Computed values

When V_O–N complex near the a-HfO<sub>2</sub>/a-SiO<sub>2</sub> interface (a-HfO<sub>2</sub> side of interface 1, d = 2.0 Å) is calculated with hybrid DFT (HSE06) (remark: one site in one model; the glass itself may hold the carrier; the passivant doesn't stay bonded at the defect; the defect moves or rebonds away from this site; a nearby site is lower; a lower state of another sort isn't counted; includes a wider rearrangement of the stack; an unsure charge correction; this method missed its lab check), the E<sub>t</sub> − E<sub>v</sub> (+5/+4), a-HfO<sub>2</sub> is 0.96 eV.
We ran HISS on vacant O site near the boundary between non-crystalline HfO<sub>2</sub> and non-crystalline Al<sub>2</sub>O<sub>3</sub> (3-coordinated site (all Al) in amorphous Al<sub>2</sub>O<sub>3</sub>, 4.1 Å away from interface 1) (remark: one site in one model; a metastable level in HSE06; a nearby site is lower; a lower state of another sort isn't counted; not converged with the cell's size; a lower structure may be missing; the same calculation in HSE06 missed its lab check) and found that its E<sub>t</sub> − E<sub>v</sub> (+2/+1), a-HfO<sub>2</sub> is 4.94 eV.